orthorhombic La2AuInTe5 (lanthanum gold indium telluride) (space group Cmc21, no. 36) by r2SCAN + SOC -> r2SCAN band gap with spin-orbit coupling 0.42 eV
trigonal KRuAsO6 (space group P312, no. 149) by r2SCAN + SOC -> r2SCAN band gap with spin-orbit coupling 0.26 eV
C10H6Br2 (space group Pnma) by r2SCAN + SOC -> r2SCAN band gap with spin-orbit coupling 1.48 eV
rhombohedral Y3IrO6 (yttrium iridium oxide) (space group R-3, no. 148) by r2SCAN + SOC -> r2SCAN band gap with spin-orbit coupling 2.25 eV
orthorhombic KAu2AsS4 (space group I222, no. 23) by r2SCAN + SOC -> r2SCAN band gap with spin-orbit coupling 1.05 eV
monoclinic Cs2Sc2TiS6 (cesium scandium titanium sulfide) (space group C2/m, no. 12) by r2SCAN + SOC -> r2SCAN band gap with spin-orbit coupling 1.27 eV
monoclinic Ba2Cu2HfSe5 (barium copper hafnium selenide) (space group C2/m, no. 12) by r2SCAN + SOC -> r2SCAN band gap with spin-orbit coupling 0.20 eV
orthorhombic NaInSeS (space group I212121, no. 24) by r2SCAN + SOC -> r2SCAN band gap with spin-orbit coupling 2.19 eV
triclinic C32H26N2O4 (space group P-1, no. 2) by r2SCAN + SOC -> r2SCAN band gap with spin-orbit coupling 1.00 eV
Sr3Sn2O7 (space group I4/mmm) by r2SCAN + SOC -> r2SCAN band gap with spin-orbit coupling 2.97 eV
trigonal Hg3SiSe2F6 (space group P-3m1, no. 164) by r2SCAN + SOC -> r2SCAN band gap with spin-orbit coupling 3.10 eV
monoclinic lanthanum diarsenide (space group Cc, no. 9) by r2SCAN + SOC -> r2SCAN band gap with spin-orbit coupling 0.79 eV